Computed values

r2SCAN+U+rVV10 gives LaFeSnO5 (P212121) a highest magnetic moment on any atom of 3.96 μ_B, a magnetisation μ<sub>0M</sub> of 0.00 T and a ferromagnetic stabilization energy relative to the lowest competing magnetic order of -89 meV per magnetic atom. r2SCAN+rVV10 predicts that CuMgMnPtSe4 (P-3m1) has a highest magnetic moment on any atom of 4.37 μ_B, a magnetisation μ<sub>0M</sub> of 0.00 T, an absolute DOS spin polarization at E<sub>F</sub> of 28 % and a ferromagnetic stabilization energy relative to the lowest competing magnetic order of -82 meV per magnetic atom. r2SCAN meta-GGA gives Sc<sub>2</sub>HfN (#156) (remark: the magnetic order is undecided) a highest magnetic moment on any atom of 0.21 μ_B, a magnetisation μ<sub>0M</sub> of 0.00 T, an absolute DOS spin polarization at E<sub>F</sub> of 2 % and a ferromagnetic stabilization energy relative to the lowest competing magnetic order of -1 meV per magnetic atom. r2SCAN meta-GGA gives YCoIn<sub>2</sub> (#12) (remark: the magnetic order is undecided) a highest magnetic moment on any atom of 1.94 μ_B, a magnetisation μ<sub>0M</sub> of 0.23 T, an absolute DOS spin polarization at E<sub>F</sub> of 26 % and a ferromagnetic stabilization energy relative to the lowest competing magnetic order of 0.0 meV per magnetic atom. r2SCAN meta-GGA gives ordered K<sub>0.5</sub>Na<sub>0.5</sub>RuO<sub>3</sub> (#123) a highest magnetic moment on any atom of 1.21 μ_B, a magnetisation μ<sub>0M</sub> of 0.00 T and a ferromagnetic stabilization energy relative to the lowest competing magnetic order of -215 meV per magnetic atom. r2SCAN+U predicts that SrMnFe<sub>4</sub>O<sub>8</sub> (#162) (remark: the magnetic order is undecided) has a highest magnetic moment on any atom of 4.21 μ_B, a magnetisation μ<sub>0M</sub> of 0.33 T and a ferromagnetic stabilization energy relative to the lowest competing magnetic order of -325.6 meV per magnetic atom. r2SCAN meta-GGA predicts that TaMn<sub>2</sub>GeC<sub>2</sub> (#194) has a highest magnetic moment on any atom of 2.70 μ_B, a magnetisation μ<sub>0M</sub> of 0.00 T, an absolute DOS spin polarization at E<sub>F</sub> of 0.00 % and a ferromagnetic stabilization energy relative to the lowest competing magnetic order of -23 meV per magnetic atom. r2SCAN meta-GGA predicts that FeCoAg2 (I4/mmm) (remark: the magnetic order is undecided) has a highest magnetic moment on any atom of 3.24 μ_B, a magnetisation μ<sub>0M</sub> of 1.00 T and an absolute DOS spin polarization at E<sub>F</sub> of 41 %. r2SCAN meta-GGA gives ZrTi2Si (P4/mmm) (remark: the magnetic order is undecided) a highest magnetic moment on any atom of 0.71 μ_B, a magnetisation μ<sub>0M</sub> of 0.03 T and an absolute DOS spin polarization at E<sub>F</sub> of 1 %. r2SCAN meta-GGA predicts that SrCr<sub>3</sub>Si (#59) (remark: the magnetic order is undecided) has a highest magnetic moment on any atom of 2.91 μ_B, a magnetisation μ<sub>0M</sub> of 0.07 T and an absolute DOS spin polarization at E<sub>F</sub> of 6 %. r2SCAN meta-GGA gives GdRuO<sub>4</sub> (#29) a highest magnetic moment on any atom of 6.82 μ_B, a magnetisation μ<sub>0M</sub> of 0.00 T and a ferromagnetic stabilization energy relative to the lowest competing magnetic order of -78 meV per magnetic atom. r2SCAN meta-GGA gives VMoCoAgZnSi (#1) (remark: the magnetic order is undecided) a highest magnetic moment on any atom of 0.95 μ_B, a magnetisation μ<sub>0M</sub> of 0.00 T, an absolute DOS spin polarization at E<sub>F</sub> of 1 % and a ferromagnetic stabilization energy relative to the lowest competing magnetic order of -1 meV per magnetic atom. r2SCAN+rVV10 predicts that Tl4Os3TaO12 (C2) has a highest magnetic moment on any atom of 1.04 μ_B, a magnetisation μ<sub>0M</sub> of 0.00 T and a ferromagnetic stabilization energy relative to the lowest competing magnetic order of -194 meV per magnetic atom. r2SCAN meta-GGA predicts that Cr<sub>7</sub>Ge (#166) has a highest magnetic moment on any atom of 2.62 μ_B, a magnetisation μ<sub>0M</sub> of 0.22 T and an absolute DOS spin polarization at E<sub>F</sub> of 90 %. r2SCAN meta-GGA gives Fe9Co3Pt4 (Pm-3m) a highest magnetic moment on any atom of 3.20 μ_B, a magnetisation μ<sub>0M</sub> of 2.01 T, an absolute DOS spin polarization at E<sub>F</sub> of 70 % and a ferromagnetic stabilization energy relative to the lowest competing magnetic order of 140 meV per magnetic atom. r2SCAN+U predicts that BaLaV<sub>2</sub>O<sub>6</sub> (#119) has a highest magnetic moment on any atom of 1.35 μ_B, a magnetisation μ<sub>0M</sub> of 0.00 T and a ferromagnetic stabilization energy relative to the lowest competing magnetic order of -13 meV per magnetic atom.